DFT results

With r2SCAN+rVV10, we obtain for tetragonal ordered Hg0.5Zn0.5Te (I-42d) a magnetic moment per atom of 0.0 μB per atom.
Calculations on hexagonal NbCoBe4 (P-6m2) with r2SCAN yield a magnetic moment per atom of 0.0 μB per atom.